First-principles data

| compound | space group | system | functional | remark | result |
|---|---|---|---|---|---|
| free-standing α-PbO$_2$-type (Pbcn) TiO$_2$(001) slab with 3 cation layers | - | 4.5 x 5.5 x 4.9 Å reference cell for hkl, uncovered surfaces | one-shot HSE06 on r2SCAN+rVV10 orbitals and geometries | not checked against measurements; the k-mesh can miss a band edge | mean ionization potential (IP) of the top and bottom surfaces 7.67 eV |
| H interstitial near the amorphous HfO$_2$/amorphous SiO$_2$ interface | - | 2.5 Å from interface 2 in a-SiO$_2$, bonded to 1 O for q = +1 and to 1 Si for q = -1 | DFT-HSE06 | one site in one model; shallow levels aren't counted; includes a wider rearrangement of the stack | stable charge state q at E$_F$ = E$_V$ (amorphous HfO$_2$) 1 e; stable defect charge for the Fermi level at the bottom of the conduction band of amorphous HfO$_2$ -1 e |
| isolated neutral H–Ne atom pair | - | pair energy minus the sum of the isolated-atom energies, lowest state found | scalar-relativistic CCSD(T) | not checked against measurements | interaction energy ΔE$_{int}$ at 0.25 Å 168.4 eV; interaction energy ΔE$_{int}$ at 0.3 Å 109.5 eV; interaction energy ΔE$_{int}$ at 0.35 Å 73.22 eV; interaction energy ΔE$_{int}$ at 0.4 Å 50.11 eV; interaction energy ΔE$_{int}$ at 0.45 Å 35.08 eV; interaction energy ΔE$_{int}$ at 0.5 Å 25.14 eV |
| monoclinic ZrO$_2$(-111), hydroxylated (4.5 bridging OH per nm²) | - | reaction O-H* + Hf(NEtMe)4 → O-Hf(NEtMe)3* + HNEtMe (Hf(NEtMe)4 = tetrakis(ethylmethylamido)hafnium), in-plane cell area 1.33 nm² | HSE06-D3(BJ)//r2SCAN+rVV10 | r2SCAN+rVV10 missed its lab check on barriers; includes a rearrangement of the surface | activation energy E$_a$ referenced to the adsorbed state 0.27 eV |
| SiGe (F-43m) with Ga on 3.7% of the Ge sites (8.7×10²⁰ cm⁻³) | - | ordered alloy, periodic array of neutral dopants, at the undoped r2SCAN lattice, no spin-orbit coupling | TASK on r2SCAN geometries | not checked against measurements | energy difference between the valence band edge and the Fermi level (E$_v$ − E$_F$) 0.363 eV; ε$_c$ − ε$_F$ 1.394 eV |
| clean (110) surface of tungsten | - | reaction [C2H6N]* + HfCl4 → Cl* + [C2H6N]HfCl3 at a full inhibitor layer of tris(dimethylamino)(methyl)silane (bound by SiMe(NMe2)3 → SiC5H15N2* + C2H6N*; 1.3 per nm²), supercell area 1.48 nm², p$_{gas}$ = 10 Pa | transition-state theory on r2SCAN+rVV10 | not checked against measurements; an unconfirmed saddle; with estimated vibrations | log10 of the net turnover frequency in s⁻¹ at 150 °C, neglecting competing reactions -15.4; log10 of the net turnover frequency in s⁻¹ at 250 °C, neglecting competing reactions -12.7; log10 of the net turnover frequency in s⁻¹ at 350 °C, neglecting competing reactions -10.8 |
| the reaction Al(CH3)Cl* → Al(CH3)* + Cl* on Al-terminated RuAl(100) | - | - | RPBE//rev-vdW-DF2 | - | intrinsic activation energy of the surface step, from the adsorbed reactant 0.52 eV |
| body-centered cubic niobium | - | Ag$_\text{Nb}$ defect | DFT-PBEsol | this method makes the host too soft in shear; this method missed its lab check | ΔE^f (hydrostatic, ΔV/V$_0$ = -1.5%) -20 meV; ΔE^f (hydrostatic, ΔV/V$_0$ = +1.5%) 17 meV; change in defect formation energy at -2% biaxial strain in the (110) plane -6 meV; change in defect formation energy at +2% biaxial strain in the (110) plane 40 meV; change in defect formation energy at -1% strain under uniaxial stress along [100] -6 meV; change in defect formation energy at +1% strain under uniaxial stress along [100] 2 meV |
| wurtzite GaN | P63mc | Mg on Ga's site next to a vacancy of N, charge +1, spin 1/2, about Cs symmetry, nucleus: Ga with 3 N at 1.89 Å, 3.55 Å from the atom with the most spin | DD-PBE0 on HSE06 geometries | this charge is never the stable one; the isotropic part lacks core polarization | isotropic hyperfine parameter a(⁶⁹Ga) -3.12 MHz; ⁶⁹Ga anisotropic hyperfine parameter b (A∥ = a + 2b) 22.9 MHz |
| gas-phase reaction [Mg(acac)2]2 → 2 Mg(acac)2 | - | acac: acetylacetonato | r2SCAN-D4//PBE0-D3(BJ) | not checked against measurements | ΔH$_{diss}$ at 298 K 127.2 kJ/mol |
| amorphous-phase InGaZnO$_4$ | - | Zn atom (bonded to 4 O; to 5 O without the defect; 2.16 Å from the defect) at an O vacancy (charge 0; the missing O was bonded to 1 In, 2 Ga and 1 Zn; nearest metals Ga at 1.5 Å, Ga at 1.7 Å, Zn at 2.2 Å, In at 2.4 Å and Ga at 3.5 Å) | DFT-r2SCAN | not checked against measurements; a learned potential made the glass; with the core hole its sign may differ | initial-state Zn 1s core-level binding energy shift relative to the Zn average in the defect-free film 0.29 eV; change in the atom's initial-state Zn 1s binding energy on introducing the defect 0.56 eV |
| silicon | Fd-3m | substitutional Pt on the Si site at the interstitial-type Frank partial dislocation, Burgers vector 1/3⟨111⟩, line along ⟨110⟩, fault plane (111), core structure: 5/7 ring, with every atom fourfold, one defect per 15.4 Å of line | HSE06 on r2SCAN geometries | not checked against measurements | lowest-formation-energy charge state in the dislocation core, E$_F$ at midgap 0.00 e; equilibrium charge state q in the bulk for E$_F$ = E$_{VBM}$ + E$_g$/2 0.00 e; (0/-1) transition level above the bulk valence band maximum for the defect at the dislocation core 0.62 eV; ε(+2/+1) − E$_{VBM}$ in the bulk 0.07 eV; ε(+1/0) − E$_{VBM}$ in the bulk 0.35 eV; ε(0/-1) − E$_{VBM}$ in the bulk 0.88 eV |
| aqueous cleavage of the Si-Cl bond of Si(OSiH3)3-Cl (a cluster model of SiO2 with leftover Cl) by acid hydrolysis with H3O⁺ | - | associative pathway, 3 additional explicit waters, etchant concentration 1 mol/L | B3LYP-D4/C-PCM | this method missed its lab check; probably too high, as the hydronium must stay beside the bond | ΔG at 25 °C from the lower to the upper of the two points defining the ωB97M-V barrier 85.5 kJ/mol |
| amorphous Ga2O3 | - | O atom (neighbours Ga at 1.82 Å (which has 4 O), Ga at 1.90 Å (5 O), Ga at 1.97 Å (5 O)), defect-free, quenched sample 3 | LAK ΔSCF on r2SCAN geometries | not checked against measurements; a learned potential made the glass | ΔE$_B$(O 1s) with respect to the pristine-film O average -0.27 eV |
| quartz (silica) | P3$_2$21 | Fe$_\text{Si}$ defect, minimum-energy configuration at every charge state | DFT-HSE06 | the supercell may bias an open shell's anisotropy; not checked against measurements | sensitivity of the defect formation energy to biaxial tensile strain in the (001) plane, charge state -1, electron chemical potential at the VBM -61 meV/%; strain derivative of the defect formation energy for uniaxial stress along [100] (tensile strain positive), charge state -1, E$_F$ at the VBM, minimum over defect orientations -41 meV/%; strain coefficient of the formation energy (tension positive) for uniaxial loading along [100] with free lateral relaxation, most positive over orientations, charge -1, Fermi level at E$_V$ -5 meV/% |
| Sn(NMe2)4 adsorbed on Ge(100)-(2×1), with one Cl on each dimer atom | - | molecular adsorption, coverage 0.78 nm⁻² | r2SCAN+rVV10 | the gap nearly closes, so it's sensitive to the cell and method; at best metastable, as a reacted form is lower in r2SCAN+rVV10 | E$_{def}$(surface) 0.01 eV; E(adsorbate in adsorbed geometry) − E(relaxed free adsorbate) 0.02 eV; interaction energy of the strained adsorbate and surface in the distortion/interaction analysis -0.63 eV; nonlocal dispersion contribution to the adsorption energy -0.42 eV |
| SiF4 adsorbed on bare Cu2O(111) | - | coverage 0.81 per nm², intact | r2SCAN+rVV10 | distant slab atoms move, so it may depend on the cell's size; the surface is metastable, as it has a lower form | E$_{def}$(surface) 1.16 eV; E(adsorbate in adsorbed geometry) − E(relaxed free adsorbate) 3.42 eV; interaction energy of the strained adsorbate and surface in the distortion/interaction analysis -5.50 eV; nonlocal dispersion contribution to the adsorption energy -0.29 eV; ΔZPVE upon adsorption 0.02 eV; harmonic wavenumber of the highest-frequency adsorbate mode 984 1/cm |
| a-InGaZnO (In:Ga:Zn = 3:1:2) | - | O atom (bonded to 3 In at 2.09 to 2.18 Å), melt-quench model no. 5, without defects | HSE06 on r2SCAN geometries | such values missed their lab check; a learned potential made the glass | electric quadrupole coupling constant C_Q of the O-17 nucleus 3.52 MHz |
| H$_2$ on Si-terminated tetragonal WSi$_2$(112) | - | - | detailed balance with unit sticking on optB88-vdW//rev-vdW-DF2 | the same calculation in rev-vdW-DF2 missed its lab check on binding energies | log10(k$_{des}$/s⁻¹) at 200 °C 11.1; log10(k$_{des}$/s⁻¹) at 300 °C 11.1; log10(k$_{des}$/s⁻¹) at 400 °C 11.1 |
| a-Al$_2$O$_3$ with a surface OH coverage of 7.2 per nm² | - | reaction O-[C4H12NSi]* + MoO2Cl2 → O-MoOCl2(O[C4H12NSi])* at a full inhibitor layer of bis(dimethylamino)dimethylsilane (bound by SiMe2(NMe2)2 + H* → SiC4H12N* + C2H7N; 1.8 per nm²), supercell area 1.11 nm², p$_{gas}$ = 10 Pa | transition-state theory on optB88-vdW//r2SCAN+rVV10 | not checked against measurements; one patch of a glass that a learned potential made; the slab has a lower form; with estimated vibrations | log10(k/s⁻¹) from the adsorbed state at 400 °C -2.1 |
| bare CoSi$_2$(111) slab whose topmost trilayer is Si–Co–Si | - | C atom (in C8H24N4Ta; bonded to 3 H and N; one of 8 alike) of reacted Ta(NMe2)5 (split into C8H24N4Ta (on Co and Si) and C2H6N (on Si)), surface coverage 0.91 nm⁻² | r2SCAN on r2SCAN+rVV10 geometries | other products may be lower | Q$_{Bader}$ of C (ground state) 0.30 e; q$_{Bader}$(C) with the core hole (hole charge included) -0.82 e; number of electrons gained by the adsorbate on core-hole formation from Bader analysis, which overestimates the charge transfer 0.54; range of initial-state C 1s core-level shifts among like atoms (max − min) 0.50 eV |
| Si-doped polar orthorhombic (Pca2_1) ZrO$_2$ with Si on 6.25% of the cation sites and uncompensated vacancies on 1.56% of the O sites | - | unstressed, one Zr$_{30}$Si$_2$O$_{63}$ special quasi-random structure, single-domain, long axis labelled 1, positive 3 along the polarization relative to the fluorite parent phase | DFT (LDA) | not checked against measurements | elastic stiffness coefficient c11 (Voigt notation) 344 GPa; elastic stiffness coefficient c22 (Voigt notation) 368 GPa; elastic stiffness coefficient c33 (Voigt notation) 360 GPa; elastic stiffness coefficient c23 (Voigt notation) 128 GPa; elastic stiffness coefficient c13 (Voigt notation) 121 GPa; elastic stiffness coefficient c12 (Voigt notation) 138 GPa |
| isolated neutral Al–Tl atom pair | - | lowest of the calculated electronic states | scalar-relativistic r2SCAN | - | highest occupied molecular orbital (HOMO) energy at r = 1.2 Å -5.64 eV; highest occupied molecular orbital (HOMO) energy at r = 1.3 Å -5.67 eV; highest occupied molecular orbital (HOMO) energy at r = 1.4 Å -5.50 eV; highest occupied molecular orbital (HOMO) energy at r = 1.5 Å -5.36 eV; highest occupied molecular orbital (HOMO) energy at r = 1.6 Å -5.23 eV; highest occupied molecular orbital (HOMO) energy at r = 1.8 Å -4.97 eV |
| H atom loss from the rearranged gas-phase NiHI⁺ ion to give NiI⁺ | - | - | ωB97M-V//ωB97X-D3(BJ) | not checked against measurements; a ground state's spin is unsure | ΔE$_{diss}$(0 K) 2.75 eV |
| reaction TiCpCl3* + H* → TiCpCl2* + HCl* on Si-terminated C49-TiSi2(021) (axes a < c < b) | - | - | optB88-vdW//rev-vdW-DF2 | the same calculation in rev-vdW-DF2 missed its lab check; only an estimate, as no saddle converged | E$_{act}$ vs. separately adsorbed reactants 1.00 eV |
| aqueous cleavage of the Ge-O bond of GeH(GeH3)2-OH (a cluster model of germanium) by HF with H3O⁺ | - | 1 M pre-complexed etchant, +3 explicit H2O, associative route | ωB97M-V/C-PCM//B3LYP-D4 | this method missed its lab check; no saddle was found, so a constrained structure stands in for it | Gibbs free energy change ΔG on going from the separated reactants to the second TS (Ge–O scission) at 25 °C 27.5 kJ/mol |
| gaseous MoO2Cl(OMe)⁻ | - | doublet, anion of: chloro(methoxo)dioxomolybdenum | ωB97X-D3(BJ) | - | ZPE correction 1.324 eV |
| gaseous NiCp⁻ | - | triplet, anion of: (cyclopentadienyl)nickel | PBE0-D3(BJ)//ωB97X-D3(BJ) | the singlet is spin-contaminated, so the true gap is probably about twice this; a ground state's spin is unsure | singlet–triplet splitting ΔE$_{ST}$ (singlet minus triplet, no ZPE) 0.12 eV |
| polar orthorhombic (Pca21) ZrO2 with Al on 3.12% of the cation sites and F on 1.56% of the anion sites | - | stress-free, one quasi-random Zr31AlO63F cell, single domain, axis 1 the long one and 3 along the polarization as counted from fluorite | DFT-PBEsol | not checked against measurements | piezoelectric coefficient e$_{33}$ -1.55 C/m²; piezoelectric coefficient e$_{31}$ -1.78 C/m²; piezoelectric coefficient e$_{32}$ -1.85 C/m²; piezoelectric coefficient e$_{15}$ -0.32 C/m²; piezoelectric coefficient e$_{24}$ 0.76 C/m² |
| pristine rhodium (111) substrate | - | O atom (in CO; bonded to C; one of 2 alike) of reacted Mo(CO)6 (split into C4MoO4 (on Rh) and 2 × CO (on Rh)), surface coverage 1.01 nm⁻² | RPBE ΔSCF on r2SCAN+rVV10 geometries | not checked against measurements; other products may be lower | O 1s XPS chemical shift (work function of the adsorbate-free surface added) from O bound to C in gas-phase molybdenum hexacarbonyl -4.30 eV |
| the gas-phase reaction Sc(OMe)3 → Sc(OMe)2 + OMe | - | - | ωB97M(2)//PBE0-D3(BJ) | not checked against measurements | bond dissociation enthalpy, ΔH_298 466.9 kJ/mol |
| gas-phase silylation Ir(acac)(CO)2 + SiHCl3 → Ir(SiCl3)(CO)2 + Hacac | - | Hacac: acetylacetone (enol), acac: acetylacetonate | PW6B95-D3(BJ)//ωB97X-D3(BJ) | not checked against measurements | reaction enthalpy ΔH$_r$ (298 K) 99.2 kJ/mol |